First-principles data

According to r2SCAN ΔSCF on r2SCAN+rVV10 geometries, a Si atom (in C6H18Cl2GeSbSi2; bonded to 3 C and Sb; one of 2 alike) of the adsorbed product of the step O-GeCl3* + Sb(SiMe3)3 → O-GeCl2(Sb(SiMe3)2)* + SiMe3Cl (earlier: GeCl4 binds at O-H and loses Cl as HCl) on (101) surface of α-cristobalite SiO$_2$ with a single-silanol density of 4.9 nm⁻² (0.61 nm⁻² coverage) (remark: its lab check passed, but had no case like this; the product may have lower forms) has a Si 2p3/2 core-level shift excluding final-state screening, relative to the same line of the substrate of -1.86 eV.